crystal; symmetry; functional; mean distance from the Mg site to its first shell of neighbours [Å]
K2MgZnSTe2; Cm; DFT-r2SCAN; 2.367